With HSE, we obtain for a missing Te atom (v(Te)) in AuAlTe2 in P4_2/m, no. 84 (remark: further charges may be stable) a (+2/0) level relative to the valence band maximum of 0.28 eV and a (+2/0) level's depth below the conduction band minimum of 2.15 eV.